Computed values

r²SCAN ΔSCF predicts that an O atom (neighbours Zn at 1.86 Å (which has 3 O), Zn at 1.93 Å (4 O), In at 2.05 Å (5 O)) in amorphous InGaZnO4 of low density (4.75 g/cm³) (defect-free, quenched sample 1) (remark: not checked against measurements; a learned potential made the glass) has a core-level O 1s binding-energy shift (relative to its element's mean in the defect-free film) of -0.14 eV.

r²SCAN ΔSCF on r²SCAN+rVV10 geometries gives an O atom (bonded to O and Si of the surface) of reacted atomic O (turned into HO2 (with OH from the slab, on Si)) on hydroxylated α-quartz SiO$_2$(0001) (9.7 geminal OH/nm²) (0.70 nm⁻² coverage) (remark: not checked against measurements; other products may be lower; less sure, as electrons probably drifted into a level that the hole pulls down) a core-level O 1s binding-energy shift (relative to O bonded to 2 H in gaseous H2O) of -0.72 eV and a final-state (screening) part of the O 1s shift (relative to O bonded to 2 H in gaseous H2O) of -2.62 eV.

PBEsol ΔSCF on HSE06 geometries predicts that an O atom (bonded to 3 Al at 1.80 to 1.87 Å; 4.6 Å into the amorphous Al2O3 from the interface) in a stack of amorphous Al2O3 on amorphous Si3N4 (remark: atoms' shifts narrowly missed their lab check; one small model of the interface) has a core-level O 1s binding-energy shift (relative to the mean line inside the amorphous Al2O3) of -0.45 eV, an initial-state part of the O 1s shift (relative to the mean line inside the amorphous Al2O3) of -0.33 eV and a final-state (screening) part of the O 1s shift (relative to the mean line inside the amorphous Al2O3) of -0.12 eV.